HfZrO4 (Pc), Y on Hf's site next to interstitial H, polar orthorhombic phase, Hf and Zr in alternate (001) planes, charge -1, spin 1/2, about C1 symmetry, nucleus: O with 1 H at 1.02 Å, 1 Hf at 2.11 Å, 1 Zr at 2.24 Å and 1 Y at 2.38 Å, 3.44 Å from the atom with the most spin by HSE06 (remark: this charge is never the stable one) => ¹⁷O HFC principal value Aii (lowest in magnitude) -74.8 MHz, ¹⁷O HFC principal value Aii (second largest in magnitude) -75.0 MHz, principal component of A(¹⁷O) with the largest absolute value -109 MHz, core correction A1c to the ¹⁷O Fermi-contact hyperfine coupling 8.21 MHz
zircon-type hafnium silicate, tin at the hafnium position, charge -1, spin 1/2, about D2d symmetry, nucleus: O with 1 Si at 1.62 Å and 2 Hf at 2.08 to 2.32 Å, 4.59 Å from the atom with the most spin, mean of 4 alike by HSE06 (remark: this charge is never the stable one) => ¹⁷O HFC principal value Aii (lowest in magnitude) -8.08 MHz, ¹⁷O HFC principal value Aii (second largest in magnitude) -8.15 MHz, principal component of A(¹⁷O) with the largest absolute value -12.0 MHz, core correction A1c to the ¹⁷O Fermi-contact hyperfine coupling 0.84 MHz
monoclinic hafnium oxide, lanthanum–nitrogen complex (La_Hf–N_O), charge -1, spin 1/2, on the O site with 4 Hf at a mean 2.20 Å, about C1 symmetry, nucleus: O with 4 Hf at 2.11 to 2.32 Å, 2.58 Å from the atom with the most spin by HSE06 (remark: this charge is never the stable one) => ¹⁷O HFC principal value Aii (lowest in magnitude) -9.27 MHz, ¹⁷O HFC principal value Aii (second largest in magnitude) -9.40 MHz, principal component of A(¹⁷O) with the largest absolute value -26.2 MHz, core correction A1c to the ¹⁷O Fermi-contact hyperfine coupling 4.30 MHz
zircon-type ZrSiO4, fluorine–fluorine complex (F_O–F_O), charge +1, spin 1/2, about C2 symmetry, nucleus: O with 1 Si at 1.63 Å and 2 Zr at 2.13 to 2.26 Å, 4.35 Å from the atom with the most spin, mean of 2 alike by HSE06 (remark: this charge is never the stable one) => ¹⁷O HFC principal value Aii (lowest in magnitude) -1.15 MHz, ¹⁷O HFC principal value Aii (second largest in magnitude) -1.18 MHz, principal component of A(¹⁷O) with the largest absolute value -1.65 MHz, core correction A1c to the ¹⁷O Fermi-contact hyperfine coupling -0.01 MHz
m-zirconia, iron at the zirconium position, charge -2, spin 2, about C1 symmetry, nucleus: O with 3 Zr at 2.09 to 2.21 Å and 1 Fe at 2.29 Å, 2.29 Å from the atom with the most spin by HSE06 => ¹⁷O HFC principal value Aii (lowest in magnitude) -4.82 MHz, ¹⁷O HFC principal value Aii (second largest in magnitude) -5.22 MHz, principal component of A(¹⁷O) with the largest absolute value -9.99 MHz, core correction A1c to the ¹⁷O Fermi-contact hyperfine coupling 0.77 MHz
α-Al2O3 (R-3c), C on O's site next to Zn on Al's site, charge +2, spin 1/2, about C1 symmetry, nucleus: O with 1 C at 1.41 Å and 2 Al at 1.88 to 1.98 Å, 1.41 Å from the atom with the most spin by HSE06 => ¹⁷O HFC principal value Aii (lowest in magnitude) 4.54 MHz, ¹⁷O HFC principal value Aii (second largest in magnitude) 5.94 MHz, principal component of A(¹⁷O) with the largest absolute value -41.3 MHz, core correction A1c to the ¹⁷O Fermi-contact hyperfine coupling 10.9 MHz
zinc oxide (ZnO), magnesium–tin complex (Mg_Zn–Sn_Zn), charge +1, spin 1/2, about Cs symmetry, nucleus: O with 1 Mg at 1.96 Å and 3 Zn at 1.97 to 2.02 Å, 3.18 Å from the atom with the most spin by HSE06 (remark: probably depends on the cell's size) => ¹⁷O HFC principal value Aii (lowest in magnitude) -23.0 MHz, ¹⁷O HFC principal value Aii (second largest in magnitude) -23.0 MHz, principal component of A(¹⁷O) with the largest absolute value -26.6 MHz, core correction A1c to the ¹⁷O Fermi-contact hyperfine coupling 0.32 MHz
β-Ga2O3 (C2/m), Mg on Ga's site next to Sn on Ga's site, charge +1, spin 1/2, on the Ga site with 6 O at a mean 2.00 Å and the Ga site with 6 O at a mean 2.00 Å, about C1 symmetry, nucleus: O with 2 Ga at 1.81 to 1.82 Å and 1 Mg at 1.98 Å, 2.89 Å from the atom with the most spin by HSE06 => ¹⁷O HFC principal value Aii (lowest in magnitude) 0.00 MHz, ¹⁷O HFC principal value Aii (second largest in magnitude) 0.16 MHz, principal component of A(¹⁷O) with the largest absolute value -15.1 MHz, core correction A1c to the ¹⁷O Fermi-contact hyperfine coupling 4.01 MHz